DFT results

8-formula-unit perovskite SrZrO₃ cell containing 1 Sc in place of Zr and 1 H on interstitial sites, lowest-energy configuration found, zero stress, space group P1, pseudocubic axes a ≤ b ≤ c, single-domain response at 0 K and constant strain by r²SCAN+rVV10 with PBEsol's Born charges and ε∞ (remark: this method missed its lab check; the cell is polar, so this may be a frozen ferroelectric's response) => lowest principal static permittivity 27.8, middle principal static permittivity 31.3, highest principal static permittivity 35.5
rutile TiO2 with 1 Sc for Ti and 1 Sb for Ti in 16 formula units, lowest arrangement found, stress-free, space group Fmmm, the ideal rutile cell's axes a ≤ b, single domain at 0 K and fixed strain by LDA (remark: the same calculation in r2SCAN+rVV10 missed its lab check; a very soft mode makes the permittivity uncertain along one axis; functionals disagree over twofold along one direction; functionals disagree on whether it's polar; undoped rutile TiO2 comes out much too soft) => lowest principal static permittivity 351, middle principal static permittivity 458, highest principal static permittivity 2790
rock-salt CaO with 8 Zn for Ca in 16 formula units, one quasi-random cell, stress-free, space group P1, pseudocubic axes a ≤ b ≤ c, single domain at 0 K and fixed strain by LDA (remark: the same calculation in r2SCAN+rVV10 missed its lab check) => lowest principal static permittivity 19.2, middle principal static permittivity 20.2, highest principal static permittivity 24.4
anatase TiO2 with 1 Bi for Ti and 1 Ta for Ti in 16 formula units, lowest arrangement found, stress-free, space group P1, the ideal anatase cell's axes a ≤ b, single domain at 0 K and fixed strain by LDA (remark: the same calculation in r2SCAN+rVV10 missed its lab check; the cell is polar, so this may be a frozen ferroelectric's response) => lowest principal static permittivity 24.7, middle principal static permittivity 41.2, highest principal static permittivity 81.2